First-principles data

- InAl$_{2}$NAs$_{2}$ (Cm), same cell size and shape as InAl$_{2}$NSb$_{2}$: LDA DOS near E$_{F}$ (about ±0.2 eV) 0.332 states/eV per atom
- TiNb$_{2}$ (Cmcm): GGA-PBEsol volume per atom 17 Å3/atom
- HfRuSn (F-43m): vdW-DF3-opt1 DOS near E$_{F}$ (about ±0.2 eV) 1.448 states/eV per atom, average v$_{F}$ 2.877 10⁵ m/s
- Mo2Ge (I4/mcm): PET-MAD-S 1.6 (machine-learned potential) volume per atom 15 Å3/atom
- TaTi$_{4}$C$_{5}$ (I4/m): PET-OMAD-S (machine-learned potential) C$_{44}$ 141.1 GPa, Hill-averaged Poisson ratio 0.230, longitudinal sound velocity v$_{l}$ (polycrystalline) 8.255 km/s, polycrystalline shear wave velocity 4.886 km/s, Debye temperature derived from elastic moduli 745.5 K
- MgCd$_{5}$S$_{4}$Te$_{2}$ (P1): GGA-PBEsol CBM effective mass 0.11 mₑ
- La4Pd2Zn2BC (I4/mmm), -2.4% uniaxial strain along [100]: PET-MAD-S 1.6 (machine-learned potential) volume per atom 23 Å3/atom
- Mg$_{3}$HgSe$_{4}$ (Cmmm): r²SCAN volume per atom 21 Å3/atom
- CaCrMnP2 (I-4m2): SCAN+rVV10 magnetic moment 0.7 μB per atom
- CN$_{2}$OS$_{2}$ (P2$_{1}$2$_{1}$2$_{1}$), external pressure of 4 GPa: DD-r²SCANH computed E$_{gap}$ 4.0 eV
- MgPb$_{3}$SnSe$_{5}$ (R3m), same cell size and shape as MgPb$_{3}$SnS$_{5}$: r²SCAN nearest-neighbor distance averaged over all atoms 2.867 Å, mean bond length between the Se site and its 6 nearest neighbours 2.905 Å
- Ti$_{4}$GeSi (I422): GGA-PBEsol C$_{33}$ 289.6 GPa, C$_{44}$ 126.9 GPa, direction-averaged Drude plasma frequency 3.157 eV, Drude plasma frequency for light polarized in the basal plane 2.650 eV, intraband plasma energy for polarisation parallel to the c axis 3.982 eV, ⟨ρλ⟩ (orientational average) 18.42 10⁻¹⁶ Ω m²
- TiRhAl$_{2}$ (P$\bar{6}$m2), same cell size and shape as TiAgAl$_{2}$: r²SCAN lowest optical phonon frequency at Γ (imaginary shown as negative) 111.3 cm⁻¹
- Sc$_{3}$VO$_{4}$Br$_{4}$ (Fmm2): vdW-DF2 volume per atom 21 Å3/atom
- NbNi$_{2}$Si$_{3}$ (P$\bar{4}$m2): SevenNet-l3i5 (machine-learned potential) (remark: without LO-TO splitting) highest Γ-point phonon frequency 385 cm⁻¹
- CaHfGeO$_{5}$ (C2/c): HSE06+BSE 589 nm refractive index with excitonic contributions included 1.975